MgSe2 (space group R-3m), neutral Mg vacancy (V_Mg), 24-atom cell, Se-rich
functional: r2SCAN meta-GGA
remark: doubtful: the cell's symmetry or starting geometry may have kept it from a lower structure
E_f: 1.27 eV

NbVGe2Sb2 (space group P4mm), neutral Sb-on-V antisite, 24-atom cell, from the pure elements
functional: DFT-LDA
remark: doubtful: it includes the strain energy of another functional's geometry
E_f: 3.66 eV

Ca5Mg (space group P-6m2), neutral Mg-on-Ca antisite (site 2 of 3), 24-atom cell, Mg-rich
functional: DFT (PBEsol)
E_f: 0.03 eV

HgCdSeTe (space group R3m), neutral Te vacancy, 28-atom cell, from the pure elements
functional: PET-OMat-S (machine-learned potential)
E_f: 1.31 eV

LaAgOSe (space group P4/nmm), neutral H interstitial defect (H_i), 32-atom cell, from the pure elements
functional: PET-OMat-S (machine-learned potential)
E_f: 1.31 eV

ScMoB2 (space group Amm2), neutral B vacancy (V_B) (8-fold site), 28-atom cell, from the pure elements
functional: r2SCAN meta-GGA
E_f: 2.66 eV

Sn3Ge5Se2Te6 (space group Cm), neutral Se vacancy (V_Se) (next to 3 Ge and 3 Sn), 48-atom cell, from the pure elements
functional: PET-OMat-S (machine-learned potential)
E_f: 2.02 eV

Ta13Mo3 (space group Amm2), neutral Ta vacancy (V_Ta) (site 5 of 7), 32-atom cell, Ta-rich
functional: HSE06 hybrid DFT
remark: doubtful: it includes the strain energy of another functional's geometry
E_f: 3.87 eV

FePd7 (space group Fm-3m), neutral Fe-on-Pd antisite (next to 12 Pd), 32-atom cell, Fe-rich
functional: N12
remark: doubtful: it includes the strain energy of another functional's geometry
E_f: -0.46 eV

MgZn3W4O16 (space group P2), neutral O vacancy (site 1 of 8), 24-atom cell, from the pure elements
functional: r2SCAN meta-GGA
E_f: 6.11 eV

V2TaNbO8 (space group Cmm2), neutral Nb-on-V antisite (site 2 of 2), 24-atom cell, from the pure elements
functional: TPSS
remark: doubtful: it includes the strain energy of another functional's geometry
E_f: 0.30 eV

Hf2Ti2N3 (space group P-1), neutral N vacancy (V_N) (next to 3 Hf and 3 Ti), 35-atom cell, from the pure elements
functional: PET-MAD-S 1.6 (machine-learned potential)
E_f: 4.35 eV